amorphous HfO2 with 6.7 OH per nm², reaction O-H* + HfCpCl3 → O-Hf(C5H5)Cl2* + HCl (HfCpCl3 = trichloro(cyclopentadienyl)hafnium) at a full inhibitor layer of acetylacetone (enol) (bound by Hacac + OH* → C5H7O2* + H2O; 3.3 per nm²), less one molecule per cell,, 1.19 nm² cell, gas at 10 Pa
functional: transition-state theory on optB88-vdW//r²SCAN+rVV10
remark: not checked against measurements; from a constrained structure, not a true saddle; one patch of a glass that a learned potential made; the inhibitors move aside, over an unknown barrier; the true top may be higher; with estimated vibrations
lg(r_net / s⁻¹) per site, competing pathways excluded, T = 150 °C: -6.4
lg(r_net / s⁻¹) per site, competing pathways excluded, T = 250 °C: -5.8
lg(r_net / s⁻¹) per site, competing pathways excluded, T = 350 °C: -5.3

clean TiN(100), reaction Hf(MeCp)2Me2 → C14H19Hf* + H* (by C-H scission, with the H going to the surface's N; Hf(MeCp)2Me2 = dimethylbis(methylcyclopentadienyl)hafnium), at a gas pressure of 10 Pa, in a 1.78 nm² simulation cell
functional: transition-state theory on optB88-vdW//r²SCAN+rVV10
remark: r2SCAN+rVV10 missed its lab check on sticking probabilities; the product can fall back, so it assumes a further step that takes 1 s; with estimated vibrations
lg(r_net / s⁻¹) per site, competing pathways excluded, T = 150 °C: -13.9
lg(r_net / s⁻¹) per site, competing pathways excluded, T = 250 °C: -14.2
lg(r_net / s⁻¹) per site, competing pathways excluded, T = 350 °C: -14.4
lg(r_net / s⁻¹) per site, competing pathways excluded, T = 450 °C: -14.5

amorphous SiO2 with 4.1 OH/nm², reaction [C7H5O2]* + MoCl5 → Cl* + [C7H5O2]MoCl4 at a full inhibitor layer of benzoic acid (bound by PhCOOH + OH* → C7H5O2* + H2O; 3.4 per nm²), less one molecule per cell,, at a gas pressure of 10 Pa, in a 1.45 nm² simulation cell
functional: transition-state theory on HSE06-D3(BJ)//r²SCAN+rVV10
remark: not checked against measurements; one patch of a glass that a learned potential made; the slab has a lower form; with estimated vibrations
lg(r_net / s⁻¹) per site, competing pathways excluded, T = 250 °C: -10.3
lg(r_net / s⁻¹) per site, competing pathways excluded, T = 400 °C: -8.3
lg(r_net / s⁻¹) per site, competing pathways excluded, T = 550 °C: -7.0

bare W(110), reaction Ta(NtBu)(NMe2)3 → C10H26N4Ta* + H* (by C-H scission; Ta(NtBu)(NMe2)3 = (tert-butylimido)tris(dimethylamido)tantalum) at a full inhibitor layer of aniline (bound by aniline → C6H6N* + ½ H2; 2.7 per nm²), less one molecule per cell,, 1.48 nm² cell, gas at 10 Pa
functional: transition-state theory on optB88-vdW//r²SCAN+rVV10
remark: not checked against measurements; assumes that the H is carried off; its electronic state is in doubt; with estimated vibrations
lg(r_net / s⁻¹) per site, competing pathways excluded, T = 150 °C: 1.2
lg(r_net / s⁻¹) per site, competing pathways excluded, T = 250 °C: -0.3
lg(r_net / s⁻¹) per site, competing pathways excluded, T = 350 °C: -1.3